{"compound": "HfO2/SiO2/Si0.75Ge0.25(001) (channel strained to Si)", "system": "Si atom (bonded to 1 F at 1.61 Å, 2 Ge at 2.34 to 2.35 Å and 1 Si at 2.42 Å; bonded to the added F; 0.7 Å into the Si0.75Ge0.25 from the Si0.75Ge0.25/SiO2 interface at the channel's lower face) at a Si dangling bond (backed by two Ge and one Si) with added F (charge 0; at the Si0.75Ge0.25/SiO2 interface at the channel's lower face) in a stack", "method": "HSE06 ΔSCF", "remark": "atoms' shifts narrowly missed their lab check; one small model of the interface; the alloy is an ordered stand-in; the frozen core made Si's shifts 12% too large in test molecules", "core-level Si 2p binding-energy shift (relative to the same atom without the defect) [eV]": 1.07}
{"compound": "nitrided 4H-SiC/SiO2 stack with (0001) and (000-1) interfaces", "system": "Si atom (bonded to 4 C at 1.86 to 1.95 Å; 2.5 Å from the defect's centre; 0.7 Å into the 4H-SiC from the interface at the Si face (0001) of 4H-SiC) at interstitial H (charge 0; spin moment 1 μB; 1.1 Å into the amorphous SiO2 from the interface at the Si face (0001) of 4H-SiC) in a stack", "method": "HSE06 ΔSCF", "remark": "atoms' shifts narrowly missed their lab check; one small model of the interface; the mean of any spin-split line; the frozen core made Si's shifts 12% too large in test molecules", "core-level Si 2p binding-energy shift (relative to the mean line inside the 4H-SiC without the defect) [eV]": -0.05}
{"compound": "SiO2 on the (110) surface of Si0.75Ge0.25 constrained in plane to the silicon lattice", "system": "Si atom (bonded to 4 O at 1.59 to 1.63 Å; bonded to the added O; 4.3 Å into the amorphous SiO2 from the interface) at a Si dangling bond (backed by three O) with added OH (charge 0; 4.5 Å into the amorphous SiO2 from the interface) in a stack", "method": "PBEsol ΔSCF on HSE06 geometries", "remark": "atoms' shifts narrowly missed their lab check; one small model of the interface; the frozen core made Si's shifts 12% too large in test molecules", "core-level Si 2p binding-energy shift (relative to the same atom without the defect) [eV]": 0.22, "initial-state part of the Si 2p shift (relative to the same atom without the defect) [eV]": 0.13, "final-state (screening) part of the Si 2p shift (relative to the same atom without the defect) [eV]": 0.09}
{"compound": "nitrided Si(001)/SiO2 stack", "system": "Si atom (bonded to 1 O at 1.69 Å, 1 N at 1.75 Å and 2 Si at 2.33 to 2.36 Å; bonded to the added O; 1.2 Å into the Si from the interface) at a regular Si-Si bond with added H and OH (charge 0; 1.0 Å into the Si from the interface) in a stack", "method": "r²SCAN ΔSCF on HSE06 geometries", "remark": "atoms' shifts narrowly missed their lab check; one small model of the interface; the frozen core made Si's shifts 12% too large in test molecules", "core-level Si 2p binding-energy shift (relative to the same atom without the defect) [eV]": 0.73}